According to r2SCAN meta-GGA, tetragonal Nb2Mo3 in P4/mmm has a spectral width of the hyperbolic regime of 0.00 eV and an average interband ε₂ between 800 and 2500 nm of 33. According to r2SCAN meta-GGA, tetragonal Sr4YIn5 in P4/mmm has a spectral width of the hyperbolic regime of 0.00 eV and an average interband ε₂ between 800 and 2500 nm of 25. According to r2SCAN meta-GGA, tetragonal La2RuRh3Sb4 in P-4m2 has a spectral width of the hyperbolic regime of 0.00 eV and an average interband ε₂ between 800 and 2500 nm of 27. At the r2SCAN meta-GGA level, rhombohedral Ba2Mg12Al5 in R-3m shows a spectral width of the hyperbolic regime of 0.00 eV and an average interband ε₂ between 800 and 2500 nm of 69. According to r2SCAN meta-GGA, YAg3 in Pmmn has a spectral width of the hyperbolic regime of 0.00 eV and an average interband ε₂ between 800 and 2500 nm of 38. At the r2SCAN meta-GGA level, trigonal Y3SnS2 in P-3m1 shows a spectral width of the hyperbolic regime of 0.00 eV and an average interband ε₂ between 800 and 2500 nm of 28. At the r2SCAN meta-GGA level, Sc4Ag3Au2 in P-3m1 shows a spectral width of the hyperbolic regime of 0.00 eV and an average interband ε₂ between 800 and 2500 nm of 45. At the r2SCAN meta-GGA level, orthorhombic Ca3Pt2Ga9 in Immm shows a spectral width of the hyperbolic regime of 0.00 eV and an average interband ε₂ between 800 and 2500 nm of 42.